* Sc5Mg4Ag [P4/mmm]: r²SCAN intraband plasma frequency 3.59 eV, √⟨v_F²⟩ 3.66 ×10⁵ m/s, λ × ρ_0 15.2 ×10⁻¹⁶ Ω m², smallest intraband plasma frequency 3.34 eV, maximum plasma energy ħω_p 3.70 eV, product of bulk resistivity and mean free path (ρ_0λ) along the optimal axis 14.4 ×10⁻¹⁶ Ω m²
* Cu5Au6Ge [Cmmm]: r²SCAN intraband plasma frequency 6.51 eV, √⟨v_F²⟩ 9.02 ×10⁵ m/s, λ × ρ_0 10.7 ×10⁻¹⁶ Ω m², smallest intraband plasma frequency 6.24 eV, maximum plasma energy ħω_p 6.72 eV, product of bulk resistivity and mean free path (ρ_0λ) along the optimal axis 10.3 ×10⁻¹⁶ Ω m²
* ScNb [P2_1/m]: r²SCAN intraband plasma frequency 3.05 eV, √⟨v_F²⟩ 3.60 ×10⁵ m/s, λ × ρ_0 20.7 ×10⁻¹⁶ Ω m², smallest intraband plasma frequency 2.52 eV, maximum plasma energy ħω_p 3.50 eV, product of bulk resistivity and mean free path (ρ_0λ) along the optimal axis 17.6 ×10⁻¹⁶ Ω m²
* Y5Ni2Ge [I4/mcm]: r²SCAN intraband plasma frequency 2.03 eV, √⟨v_F²⟩ 2.04 ×10⁵ m/s, λ × ρ_0 26.6 ×10⁻¹⁶ Ω m², smallest intraband plasma frequency 1.98 eV, maximum plasma energy ħω_p 2.13 eV, product of bulk resistivity and mean free path (ρ_0λ) along the optimal axis 26.2 ×10⁻¹⁶ Ω m²
* Rh2TiIn [I4/mmm]: r²SCAN intraband plasma frequency 4.29 eV, √⟨v_F²⟩ 5.88 ×10⁵ m/s, λ × ρ_0 15.9 ×10⁻¹⁶ Ω m², smallest intraband plasma frequency 1.58 eV, maximum plasma energy ħω_p 7.08 eV, product of bulk resistivity and mean free path (ρ_0λ) along the optimal axis 5.95 ×10⁻¹⁶ Ω m²
* Y8Bi3AsTe4 [R-3m]: r2SCAN+rVV10 intraband plasma frequency 3.54 eV, √⟨v_F²⟩ 5.75 ×10⁵ m/s, λ × ρ_0 24.0 ×10⁻¹⁶ Ω m², smallest intraband plasma frequency 3.47 eV, maximum plasma energy ħω_p 3.66 eV, product of bulk resistivity and mean free path (ρ_0λ) along the optimal axis 22.9 ×10⁻¹⁶ Ω m²
* Ni7Ge [P-6m2]: r²SCAN intraband plasma frequency 3.94 eV, √⟨v_F²⟩ 2.15 ×10⁵ m/s, λ × ρ_0 9.91 ×10⁻¹⁶ Ω m², smallest intraband plasma frequency 3.62 eV, maximum plasma energy ħω_p 4.53 eV, product of bulk resistivity and mean free path (ρ_0λ) along the optimal axis 8.18 ×10⁻¹⁶ Ω m²
* RuPdCuGe [F-43m]: r²SCAN intraband plasma frequency 5.05 eV, √⟨v_F²⟩ 5.60 ×10⁵ m/s, λ × ρ_0 12.2 ×10⁻¹⁶ Ω m²
* TaNiTe2 [P21/c]: r2SCAN+rVV10 intraband plasma frequency 1.95 eV, √⟨v_F²⟩ 2.94 ×10⁵ m/s, λ × ρ_0 40.6 ×10⁻¹⁶ Ω m², smallest intraband plasma frequency 1.27 eV, maximum plasma energy ħω_p 2.83 eV, product of bulk resistivity and mean free path (ρ_0λ) along the optimal axis 20.4 ×10⁻¹⁶ Ω m²
* Mg3Rh2IrSn3 [P-62m]: r²SCAN intraband plasma frequency 3.73 eV, √⟨v_F²⟩ 4.43 ×10⁵ m/s, λ × ρ_0 20.2 ×10⁻¹⁶ Ω m², smallest intraband plasma frequency 3.05 eV, maximum plasma energy ħω_p 4.02 eV, product of bulk resistivity and mean free path (ρ_0λ) along the optimal axis 19.8 ×10⁻¹⁶ Ω m²
* YAu2In2 [Pmmn]: r²SCAN intraband plasma frequency 4.33 eV, √⟨v_F²⟩ 8.59 ×10⁵ m/s, λ × ρ_0 23.8 ×10⁻¹⁶ Ω m², smallest intraband plasma frequency 2.27 eV, maximum plasma energy ħω_p 5.26 eV, product of bulk resistivity and mean free path (ρ_0λ) along the optimal axis 16.8 ×10⁻¹⁶ Ω m²
* LaAg8Sn3 [P3m1]: r²SCAN intraband plasma frequency 3.46 eV, √⟨v_F²⟩ 5.35 ×10⁵ m/s, λ × ρ_0 23.8 ×10⁻¹⁶ Ω m², smallest intraband plasma frequency 3.14 eV, maximum plasma energy ħω_p 3.61 eV, product of bulk resistivity and mean free path (ρ_0λ) along the optimal axis 22.2 ×10⁻¹⁶ Ω m²
* Sc2RuAg [Fm-3m]: r²SCAN intraband plasma frequency 5.31 eV, √⟨v_F²⟩ 5.81 ×10⁵ m/s, λ × ρ_0 10.4 ×10⁻¹⁶ Ω m²
* Mg14ZnSn [Amm2]: r²SCAN intraband plasma frequency 5.48 eV, √⟨v_F²⟩ 8.27 ×10⁵ m/s, λ × ρ_0 14.2 ×10⁻¹⁶ Ω m², smallest intraband plasma frequency 5.28 eV, maximum plasma energy ħω_p 5.63 eV, product of bulk resistivity and mean free path (ρ_0λ) along the optimal axis 14.0 ×10⁻¹⁶ Ω m²
* Mn2Co [Cmcm]: r²SCAN intraband plasma frequency 2.29 eV, √⟨v_F²⟩ 3.04 ×10⁵ m/s, λ × ρ_0 31.0 ×10⁻¹⁶ Ω m², smallest intraband plasma frequency 1.03 eV, maximum plasma energy ħω_p 3.03 eV, product of bulk resistivity and mean free path (ρ_0λ) along the optimal axis 18.6 ×10⁻¹⁶ Ω m²
* Sc5CS4 [I4/mmm]: r²SCAN intraband plasma frequency 4.45 eV, √⟨v_F²⟩ 5.88 ×10⁵ m/s, λ × ρ_0 15.2 ×10⁻¹⁶ Ω m², smallest intraband plasma frequency 2.89 eV, maximum plasma energy ħω_p 5.05 eV, product of bulk resistivity and mean free path (ρ_0λ) along the optimal axis 12.1 ×10⁻¹⁶ Ω m²